Calculated properties

Crystal	Case	Method	Remark	¹⁷O QCC (C_Q) [MHz]
amorphous InGaZnO4 (cooled at 3 K/ps)	O atom (bonded to 1 In, 2 Ga and 1 Zn at 1.89 to 2.23 Å), defect-free, quenched sample 3	r2SCAN with semicore states	such values missed their lab check; a learned potential made the glass	-2.89